{"formula": "LiMg2Pt", "sg": "R-3m", "case": "neutral Mg-on-Pt antisite, under +2% of biaxial strain in the (111) plane, 32-atom cell", "xc": "LDA (VWN)", "DOS within ~0.4 eV of EF [states/eV per atom]": 0.365}
{"formula": "hexagonal WMoSi2", "sg": "P-6m2, #187", "case": "neutral Si monovacancy (V_Si), 36-atom cell", "xc": "PBE", "DOS within ~0.4 eV of EF [states/eV per atom]": 0.508}